First-principles data

Q: What does DFT-r2SCAN give for the recoil ejection of SiF3 from the surface of clean Si(100)-p(2×2) buckled-dimer surface after addition of 6.8 HF per nm² (1.18 nm² cell, 0 K, initial velocity along the outward normal given to the whole SiF3 unit, which is anchored by 1 Si-Si bond and whose Si sits 1.17 Å below the top atom) (remark: this method missed its lab check on differences between elements' cohesive energies)?
A: The neutral SiF3 removal energy at frozen geometry is 3.10 eV.

Q: What does RPBE on r2SCAN geometries give for the recoil ejection of CH3 from the surface of α-cristobalite SiO2(101) with 4.9 Si-CH3 per nm² (T = 0 K, supercell area 1.63 nm², outward normal recoil of the whole CH3 species, with its C atom 0.70 Å deeper than the topmost atom and 1 C–Si bond to the surface) (remark: not checked against measurements)?
A: The neutral CH3 removal energy at frozen geometry is 4.21 eV.

Q: What does DFT-r2SCAN give for the recoil ejection of SiF3 from the surface of Si0.5Ge0.5(100)-(2×1), with one H on each dimer atom, then modified (H replaced by F: 4.9 per nm²) (kick along the outward normal to the group SiF3 as a whole, which has 1 Si-Ge bond to the surface and whose Si lies 0.89 Å below the highest atom, 1.22 nm² cell at 0 K) (remark: not checked against measurements)?
A: The neutral SiF3 removal energy at frozen geometry is 2.89 eV.